crystal & case & functional & remark & relative Gibbs free energy of TS1 (Ge-O bond forming and 2 H transfers, 25 °C, separated reactants set to zero) [kJ mol⁻¹] & Gibbs free energy of TS2 (Ge–O bond cleavage with 2 H transfers) relative to the separated reactants at 25 °C [kJ mol⁻¹] \\
\hline
hydrolysis of the Ge–O bond in the SiGe cluster model GeH(SiH3)2-OH by H2O in aqueous solution & associative mechanism, in pure water, 3 extra water molecules treated explicitly & LC-ωPBE-D3(BJ)/SMD//B3LYP-D4 & this method missed its lab check; in ωB97M-V/SMD it lies below a neighboring minimum, so is no barrier from that side & 98.9 & 98.6 \\